| Crystal | Space group | Case | Method | Result |
|---|---|---|---|---|
| In3GaSe3 | #58 | - | the study of doping limits (r²SCAN+rVV10, against HSE06's band edges) | p-type pinning level E_pin − E_VBM 0.18 eV; n-type doping limit below the CBM 0.04 eV |
| MnIr2Al4 | #139 | without spin polarization | r2SCAN | calculated energy band gap 0.00 eV |